Calculated properties

r2SCAN gives an In atom (bonded to 5 O; 2.22 Å from the defect) at an O vacancy (charge +2; the missing O was bonded to 3 In; nearest metals In at 2.1 Å, In at 2.2 Å, In at 2.2 Å, Zn at 3.0 Å and In at 3.2 Å) in InGaZnO<sub>4</sub> (amorphous) (remark: not checked against measurements; a learned potential made the glass; without the cell's charged background, about 0.2 eV higher per unit of positive charge; with the core hole its sign may differ) an In 1s binding energy shift in the initial-state approximation, relative to the In mean in the pristine film of -0.13 eV and an initial-state In 1s core-level binding energy shift relative to the same atom in the defect-free structure of 0.40 eV.